Simulation summary

Compound, Case, Theory, Remark, Result
Cu2O(100) with 5.6 bridging OH per nm² (a model of copper's native oxide), "reaction O-[C6H11]* + Hf(NMe2)4 → O-Hf(NMe2)3* + [C6H11]NMe2 (Hf(NMe2)4 = tetrakis(dimethylamido)hafnium) at a full inhibitor layer of 3-hexyne (bound by hexyne + H* → C6H11*; 2.8 per nm²), less one molecule per cell,, 1.43 nm² cell, gas at 10 Pa", transition-state theory on HSE06-D3(BJ)//r²SCAN+rVV10, not checked against measurements; an unconfirmed saddle; other bonds change too; the separated products may be too high; with estimated vibrations, "log10 of the net rate per site in s⁻¹ at 150 °C, ignoring competing reactions -20.6; log10 of the net rate per site in s⁻¹ at 250 °C, ignoring competing reactions -17.9; log10 of the net rate per site in s⁻¹ at 350 °C, ignoring competing reactions -16.1"
a-HfO₂ with an OH site density of 6.7 sites/nm², "reaction [C6H6N]* + HfCl4 → Cl* + [C6H6N]HfCl3 at a full inhibitor layer of aniline (bound by aniline + OH* → C6H6N* + H2O; 4.2 per nm²), 1.19 nm² supercell, gas pressure 10 Pa", transition-state theory on HSE06-D3(BJ)//r²SCAN+rVV10, "not checked against measurements; from a constrained structure, not a true saddle; one patch of a glass that a learned potential made; with estimated vibrations", "log10 of the net rate per site in s⁻¹ at 150 °C, ignoring competing reactions -8.4; log10 of the net rate per site in s⁻¹ at 250 °C, ignoring competing reactions -7.2; log10 of the net rate per site in s⁻¹ at 350 °C, ignoring competing reactions -6.3"
a-SiO₂ with an OH site density of 4.1 sites/nm², "reaction O-H* + Si(nPr)Cl3 → O-Si(nPr)Cl2* + HCl (Si(nPr)Cl3 = trichloro(propyl)silane), 1.45 nm² supercell, gas pressure 10 Pa", transition-state theory on ωB97M-V//r²SCAN+rVV10, r2SCAN+rVV10 missed its lab check on sticking probabilities; one patch of a glass that a learned potential made; the slab has a lower form, "log10 of the net rate per site in s⁻¹ at 150 °C, ignoring competing reactions -8.6; log10 of the net rate per site in s⁻¹ at 250 °C, ignoring competing reactions -7.4; log10 of the net rate per site in s⁻¹ at 350 °C, ignoring competing reactions -6.6; log10 of the net rate per site in s⁻¹ at 450 °C, ignoring competing reactions -6.0"
pristine W(110), "reaction Mo(CO)6 → Mo(CO)6* (between the inhibitors) at a full inhibitor layer of isopropanol (bound by iPrOH → C3H7O* + ½ H2; 4.0 per nm²), 1.48 nm² supercell, gas pressure 10 Pa", transition-state theory on r²SCAN+rVV10, "not checked against measurements; from a constrained structure, not a true saddle; the inhibitors move aside, over an unknown barrier; the top may be a constrained point on the way into the layer; with estimated vibrations", "log10 of the net rate per site in s⁻¹ at 150 °C, ignoring competing reactions -11.2; log10 of the net rate per site in s⁻¹ at 250 °C, ignoring competing reactions -9.5; log10 of the net rate per site in s⁻¹ at 350 °C, ignoring competing reactions -8.3"
hydroxylated monoclinic ZrO₂(1̄11) facet bearing 4.5 bridging OH groups per square nanometer, "reaction O-[C6H11]* + Ru(EtCp)2 → O-Ru(EtCp)* + [C6H11]EtCp* (Ru(EtCp)2 = bis(ethylcyclopentadienyl)ruthenium) at a full inhibitor layer of 3-hexyne (bound by hexyne + H* → C6H11*; 3.0 per nm²), 1.33 nm² supercell, gas pressure 10 Pa", transition-state theory on rev-vdW-DF2//r²SCAN+rVV10, "not checked against measurements; from a constrained structure, not a true saddle; the final products' energy is unknown; with estimated vibrations", "log10 of the net rate per site in s⁻¹ at 150 °C, ignoring competing reactions -90.7; log10 of the net rate per site in s⁻¹ at 250 °C, ignoring competing reactions -73.7; log10 of the net rate per site in s⁻¹ at 350 °C, ignoring competing reactions -62.2"
pristine Ru(0001), "reaction Hf(NMe2)4 → Hf(NMe2)3* + NMe2* (Hf(NMe2)4 = tetrakis(dimethylamido)hafnium) at a full inhibitor layer of trimethoxy(propyl)silane (bound by Si(nPr)(OMe)3 → SiC6H15O3* + ½ H2; 1.9 per nm²), 1.57 nm² supercell, gas pressure 10 Pa", transition-state theory on optB88-vdW//r²SCAN+rVV10, "not checked against measurements; from a constrained structure, not a true saddle; the final products' energy is unknown; with estimated vibrations", "log10 of the net rate per site in s⁻¹ at 150 °C, ignoring competing reactions -27.7; log10 of the net rate per site in s⁻¹ at 250 °C, ignoring competing reactions -23.7; log10 of the net rate per site in s⁻¹ at 350 °C, ignoring competing reactions -20.9"
amorphous Al2O3 with 7.2 OH per nm², "reaction [C6H6N]* + Mo(PhEt)2 → [C6H6N]Mo(PhEt)* + PhEt (Mo(PhEt)2 = bis(ethylbenzene)molybdenum) at a full inhibitor layer of aniline (bound by aniline + OH* → C6H6N* + H2O; 4.5 per nm²), 1.11 nm² cell, gas at 10 Pa", transition-state theory on optB88-vdW//r²SCAN+rVV10, "not checked against measurements; crowded by its periodic images; from a constrained structure, not a true saddle; one patch of a glass that a learned potential made; the slab has a lower form; with estimated vibrations", "log10 of the net rate per site in s⁻¹ at 150 °C, ignoring competing reactions -41.6; log10 of the net rate per site in s⁻¹ at 250 °C, ignoring competing reactions -34.1; log10 of the net rate per site in s⁻¹ at 350 °C, ignoring competing reactions -29.0"
pristine Cu(111), "reaction AlMe3 → AlMe2* + Me* (AlMe3 = trimethylaluminium) at a full inhibitor layer of butanethiol (bound by BuSH → C4H9S* + ½ H2; 6.1 per nm²), 1.48 nm² supercell, gas pressure 10 Pa", transition-state theory on rev-vdW-DF2//r²SCAN+rVV10, "not checked against measurements; a higher saddle may lie on the way; no saddle was found; the inhibitors move aside, over an unknown barrier; the product can fall back, so it assumes a further step that takes 1 s; the products lie above the transition state; with estimated vibrations", "log10 of the net rate per site in s⁻¹ at 150 °C, ignoring competing reactions -46.5; log10 of the net rate per site in s⁻¹ at 250 °C, ignoring competing reactions -40.0; log10 of the net rate per site in s⁻¹ at 350 °C, ignoring competing reactions -35.6"
a-TiO₂ with an OH site density of 4.1 sites/nm², "reaction [C2H3O2]* + HfCl4 → Cl* + [C2H3O2]HfCl3* at a full inhibitor layer of acetic acid (bound by AcOH + OH* → C2H3O2* + H2O; 4.1 per nm²), less one molecule per cell,, 1.46 nm² supercell, gas pressure 10 Pa", transition-state theory on optB88-vdW//r²SCAN+rVV10, "not checked against measurements; one patch of a glass that a learned potential made; the product can fall back, so it assumes a further step that takes 1 s; with estimated vibrations", "log10 of the net rate per site in s⁻¹ at 150 °C, ignoring competing reactions 2.6; log10 of the net rate per site in s⁻¹ at 250 °C, ignoring competing reactions 0.8; log10 of the net rate per site in s⁻¹ at 350 °C, ignoring competing reactions -1.4"
pristine Mo(110), "reaction MoO2Br2 → MoOBr2* + O*, 1.12 nm² supercell, gas pressure 10 Pa", transition-state theory on r²SCAN+rVV10, "this method missed its lab check on sticking probabilities; a higher saddle may lie on the way; a structure isn't fully relaxed; an unconfirmed saddle; other bonds change too; the adsorbed molecule has a nearly broken bond; the product can fall back, so it assumes a further step that takes 1 s; with estimated vibrations", "log10 of the net rate per site in s⁻¹ at 150 °C, ignoring competing reactions 4.0; log10 of the net rate per site in s⁻¹ at 250 °C, ignoring competing reactions 3.5; log10 of the net rate per site in s⁻¹ at 350 °C, ignoring competing reactions 3.0; log10 of the net rate per site in s⁻¹ at 450 °C, ignoring competing reactions 2.6"
bare TiN(100) slab, "reaction [C2H5O]* + Hf(NMe2)4 → NMe2* + [C2H5O]Hf(NMe2)3 (Hf(NMe2)4 = tetrakis(dimethylamido)hafnium) at a full inhibitor layer of ethanol (bound by EtOH → C2H5O* + ½ H2; 6.7 per nm²), 1.78 nm² supercell, gas pressure 10 Pa", transition-state theory on rev-vdW-DF2//r²SCAN+rVV10, "not checked against measurements; from a constrained structure, not a true saddle; the final products' energy is unknown; with estimated vibrations", "log10 of the net rate per site in s⁻¹ at 150 °C, ignoring competing reactions -54.6; log10 of the net rate per site in s⁻¹ at 250 °C, ignoring competing reactions -45.6; log10 of the net rate per site in s⁻¹ at 350 °C, ignoring competing reactions -39.4"
amorphous Ta2O5 with 4.7 OH per nm², "reaction OH* + aniline → NHPh* + H2O, 1.27 nm² cell, gas at 10 Pa", transition-state theory on optB88-vdW//r²SCAN+rVV10, r2SCAN+rVV10 missed its lab check on sticking probabilities; one patch of a glass that a learned potential made; the slab has a lower form, "log10 of the net rate per site in s⁻¹ at 150 °C, ignoring competing reactions -2.7; log10 of the net rate per site in s⁻¹ at 250 °C, ignoring competing reactions 0.1; log10 of the net rate per site in s⁻¹ at 350 °C, ignoring competing reactions 0.3; log10 of the net rate per site in s⁻¹ at 450 °C, ignoring competing reactions 0.1"